With r²SCAN+D3(BJ), we obtain for a neutral Zn vacancy in MgCdZn2O4 in P-42m (32-atom cell, from the pure elements) a defect formation enthalpy ΔHf of 6.34 eV.
Calculations on neutral antisite Ge on the Te sublattice (site 6 of 7) in ordered GeSb2S0.5Te3.5 in Pm (28-atom cell, μi = μi(pure element)) with rVV10 (remark: doubtful: the cells may differ in a second way, such as a distortion that only some of them made, so their differences needn't come from the stated change) yield a defect formation enthalpy ΔHf of 1.28 eV.
Calculations on a neutral O interstitial in 2H-VSe2 in P63/mmc (24-atom cell, V-rich) with r²SCAN+D3(BJ) yield a defect formation enthalpy ΔHf of 2.71 eV.
With r2SCAN, we obtain for the neutral Cu interstitial in MgZrSi2O7 in C2 (33-atom cell, μi = μi(pure element)) a defect formation enthalpy ΔHf of 4.39 eV.
Calculations on a neutral vacancy on the Zn sublattice in ordered Cd0.5Zn0.5In2O4 in R3m (56-atom cell, μi = μi(pure element)) with r²SCAN+D4 yield a defect formation enthalpy ΔHf of 6.23 eV.
Calculations on a neutral Ag-on-Cu antisite (4-fold site) in Sr2AgCu3As4 in P-4m2 (30-atom cell, from the pure elements) with r2SCAN yield a defect formation enthalpy ΔHf of -0.10 eV.
Calculations on a neutral vacancy on the As sublattice (site 1 of 2) in cadmium diarsenide in P41212 (As-rich environment, 24 atoms per supercell) with PET-MAD-S 1.6 (machine-learned potential) yield a defect formation enthalpy ΔHf of 1.48 eV.
With PBEsol, we obtain for neutral antisite Ti on the Sb sublattice (next to 10 Ti) in Ti10PdSb5 in C2 (32-atom cell, μi = μi(pure element)) a defect formation enthalpy ΔHf of 2.15 eV.
With HSE06, we obtain for a neutral vacancy on the Se sublattice (next to 6 Sn) in SrSn2Se3 in P-3m1 (24-atom cell, μi = μi(pure element)) (remark: doubtful: it includes the strain energy of another functional's geometry) a defect formation enthalpy ΔHf of 2.14 eV.
With SevenNet-l3i5 (machine-learned potential), we obtain for neutral antisite Co on the Al sublattice in Fe2CoAl4 in I4/mmm (28-atom cell, μi = μi(pure element)) a defect formation enthalpy ΔHf of 1.37 eV.
With PBEsol, we obtain for neutral antisite Cd on the Te sublattice (site 3 of 3) in ordered PbCd3Se2.5Te1.5 in P1 (32-atom cell, μi = μi(pure element)) a defect formation enthalpy ΔHf of 2.30 eV.
With PET-OMat-S (machine-learned potential), we obtain for a neutral Co vacancy (site 2 of 3) in Co5PdNi6 in Cmmm (36-atom cell, from the pure elements) a defect formation enthalpy ΔHf of 1.54 eV.
With r²SCAN+rVV10, we obtain for neutral antisite Al on the Hf sublattice in YHfNi2Al4 in Amm2 (32-atom cell, μi = μi(pure element)) a defect formation enthalpy ΔHf of 1.29 eV.
With PET-MAD-S 1.6 (machine-learned potential), we obtain for neutral antisite Ta on the Hf sublattice (next to 3 S and 3 Se) in Hf2TaS2Se4 in P3m1 (36-atom cell, μi = μi(pure element)) (remark: doubtful: it includes the strain energy of another functional's geometry) a defect formation enthalpy ΔHf of 1.97 eV.
With PBEsol, we obtain for a neutral Al-on-P antisite (site 2 of 2) in GaAl5N4P2 in Cm (24-atom cell, from the pure elements) a defect formation enthalpy ΔHf of 3.79 eV.
With vdW-DF-cx, we obtain for a neutral Se vacancy (site 3 of 4) in Ta2WSe4Te2 in P3m1 (36-atom cell, from the pure elements) (remark: doubtful: it includes the strain energy of another functional's geometry) a defect formation enthalpy ΔHf of 2.66 eV.
With PBEsol, we obtain for a neutral vacancy on the Mn sublattice in ZrMnPt2 in I4/mmm (32-atom cell, μi = μi(pure element)) a defect formation enthalpy ΔHf of 0.64 eV.
Calculations on neutral antisite Hg on the Te sublattice (site 4 of 6) in Hg7SeTe6 in Cm (42-atom cell, μi = μi(pure element)) with PET-OMAD-S (machine-learned potential) yield a defect formation enthalpy ΔHf of 1.33 eV.
Calculations on a neutral Ga interstitial in Sr2IrGa2 in C2/m (30-atom cell, from the pure elements) with HSE06 (remark: doubtful: it includes the strain energy of another functional's geometry) yield a defect formation enthalpy ΔHf of 0.61 eV.
Calculations on neutral antisite Pt on the Mn sublattice in BaMnPtO6 in P312 (54-atom cell, μi = μi(pure element)) with SCAN+rVV10 (remark: doubtful: it includes the strain energy of another functional's geometry) yield a defect formation enthalpy ΔHf of 4.07 eV.
Calculations on a neutral vacancy on the Cu sublattice (4-fold site) in Sr2IrCu3Ga4 in P-4m2 (30-atom cell, μi = μi(pure element)) with PET-OMAD-S (machine-learned potential) yield a defect formation enthalpy ΔHf of 0.40 eV.
With HSE06+D3(BJ), we obtain for a neutral vacancy on the Te sublattice (site 2 of 2) in Pt3SeS3Te2 in P3m1 (36-atom cell, μi = μi(pure element)) (remark: doubtful: it includes the strain energy of another functional's geometry) a defect formation enthalpy ΔHf of 2.45 eV.
Calculations on a neutral Ge vacancy (next to 4 Ge) in Ge4Si in I41/amd (50-atom cell, Si-rich) with WC (remark: doubtful: it includes the strain energy of another functional's geometry) yield a defect formation enthalpy ΔHf of 2.32 eV.
Calculations on neutral antisite Sn on the Au sublattice in SrAu2ZnSn in I-4m2 (25-atom cell, μi = μi(pure element)) with rev-vdW-DF2 (remark: doubtful: it includes the strain energy of another functional's geometry) yield a defect formation enthalpy ΔHf of 0.40 eV.
With r²SCAN+SOC, we obtain for a neutral vacancy on the Sn sublattice (site 3 of 3) in ordered Sn0.5Ge0.5Te in C2 (36-atom cell, μi = μi(pure element)) (remark: doubtful: it includes the strain energy of another functional's geometry) a defect formation enthalpy ΔHf of 0.50 eV.
Calculations on a neutral C vacancy (next to 2 Ti, 3 V and 1 Zr) in ZrTi2V3C6 in P-1 (24-atom cell, from the pure elements) with PET-OMat-S (machine-learned potential) yield a defect formation enthalpy ΔHf of 0.13 eV.
With HSE06, we obtain for a neutral Ba vacancy (site 4 of 4) in Ba7Sb4O in C2/m (36-atom cell, from the pure elements) (remark: doubtful: it includes the strain energy of another functional's geometry) a defect formation enthalpy ΔHf of 3.17 eV.
Calculations on neutral antisite Cu on the S sublattice (4-fold site) in Mn3CuSn2S8 in R3m (28-atom cell, μi = μi(pure element)) with r2SCAN (remark: doubtful: it relaxed to a cell whose proportions differ from the given one's by over 8%) yield a defect formation enthalpy ΔHf of 2.89 eV.
Calculations on a neutral vacancy on the Zn sublattice (site 2 of 3) in ordered Mg0.25Zn0.75S0.5Te0.5 in Pm (32-atom cell, μi = μi(pure element)) with LDA yield a defect formation enthalpy ΔHf of 2.38 eV.
With HSE06, we obtain for a neutral vacancy on the Rh sublattice (site 1 of 2) in SrRh2P2 in P3221 (30-atom cell, μi = μi(pure element)) (remark: doubtful: it includes the strain energy of another functional's geometry) a defect formation enthalpy ΔHf of 3.62 eV.
Calculations on neutral antisite Cd on the Al sublattice in Cd4Al6O12S in I-43m (46-atom cell, μi = μi(pure element)) with SevenNet-l3i5 (machine-learned potential) yield a defect formation enthalpy ΔHf of 7.42 eV.
Calculations on a neutral vacancy on the Au sublattice (site 3 of 4) in Au4InSi in P-1 (36-atom cell, μi = μi(pure element)) with r2SCAN (remark: doubtful: it includes the strain energy of another functional's geometry) yield a defect formation enthalpy ΔHf of 0.32 eV.